First-principles data

Within r²SCAN, Er6Pd2Al in Immm is found to have a ΔH_f of -0.58 eV atom⁻¹.
When Al2O3 (R-3c) is measured, the formation enthalpy is -1675.7 kJ/mol (α). Within r²SCAN, α-Al2O3 in R-3c is found to have a ΔH_f of -3.31 eV atom⁻¹.
LuNi2B2C in I4/mmm was studied in r²SCAN, where its ΔH_f equals -0.55 eV atom⁻¹.
Within r2SCAN+rVV10, La3GaSe2 in Immm is found to have a ΔH_f of -1.74 eV atom⁻¹.
Within r2SCAN+rVV10, NiAs-type IrSb is found to have a ΔH_f of -0.22 eV atom⁻¹.
Within r²SCAN, HfMnGe in Pnma is found to have a ΔH_f of -0.62 eV atom⁻¹.
Ga4SiO8 in C2/m was studied in r²SCAN, where its ΔH_f equals -2.24 eV atom⁻¹.
Y4AlN3 in P6_3/mmc was studied in r²SCAN, where its ΔH_f equals -1.51 eV atom⁻¹.
double perovskite Ba2ScTaO6 in Fm-3m was studied in r²SCAN, where its ΔH_f equals -3.50 eV atom⁻¹.
Within r²SCAN, antiperovskite Sc3InN in Pm-3m is found to have a ΔH_f of -1.27 eV atom⁻¹.
Within r²SCAN, La8Ge5S in I-4 is found to have a ΔH_f of -1.12 eV atom⁻¹.
La3GaO6 in Cmc2_1 was studied in r²SCAN, where its ΔH_f equals -3.34 eV atom⁻¹.
Cu4Al in P213 was studied in r²SCAN, where its ΔH_f equals -0.12 eV atom⁻¹.
Ba6Ga2O8(O2) in I4/m was studied in r²SCAN, where its ΔH_f equals -2.55 eV atom⁻¹.
Ni7PtSi8 in P-1 was studied in r²SCAN, where its ΔH_f equals -0.50 eV atom⁻¹.
Within r²SCAN, RbFe2Te3 in Cmcm is found to have a ΔH_f of -0.50 eV atom⁻¹.
HfTi2N2 in Immm was studied in r²SCAN, where its ΔH_f equals -1.68 eV atom⁻¹.
Within r²SCAN, TiNi4P2 in P42/mnm is found to have a ΔH_f of -0.72 eV atom⁻¹.
As measured, Mg2SiO4 (Pnma) has a formation enthalpy of -2173 kJ/mol, or -3.2174 eV/atom (forsterite, 298.15 K). Within r²SCAN, forsterite (Mg2SiO4) is found to have a ΔH_f of -3.08 eV atom⁻¹.
CuGePSe in Pca2_1 was studied in r²SCAN, where its ΔH_f equals -0.22 eV atom⁻¹.
MnCoNiSn in P4/nmm was studied in r²SCAN, where its ΔH_f equals -0.22 eV atom⁻¹.
Within PBE0, ZrGeO4 in I41/a is found to have a ΔH_f of -2.68 eV atom⁻¹.
Measurements on GaAsO4 (P3121) find a formation enthalpy of -240.6 kcal/mol (298 K). GaAsO4 in P6_222 was studied in r²SCAN, where its ΔH_f equals -1.57 eV atom⁻¹.
SrIn in Pm-3m was studied in r²SCAN, where its ΔH_f equals -0.54 eV atom⁻¹.